{"formula": "4H-SiC", "case": "Mg-Si pair (Mg_Si–Si_C), on the quasi-cubic site of C and the quasi-cubic site of Si, net spin 1 μB at charge +3 and 2 μB at charge +2", "xc": "DD-r2SCAN", "remark": "it has rearranged away from the named sites; one charge is never the lowest (negative U); such values missed their lab check", "reorganization energy in charge state +3, from the optimized geometry of charge state +2 [eV]": 0.50, "reorganization energy in charge state +2, from the optimized geometry of charge state +3 [eV]": 0.73}
{"formula": "CO adsorbate on RhSi(011) in the MnP structure type (axis setting b < a < c), Si-terminated and precovered with 2.5 Cl atoms per nm²", "case": "in-plane cell area 1.58 nm²", "xc": "rev-vdW-DF2", "sum of net atomic Bader charges over the adsorbate [e]": -0.19, "ΔΦ (after minus before adsorption) [eV]": 0.06, "largest harmonic frequency of the adsorbed species [cm^-1]": 1884}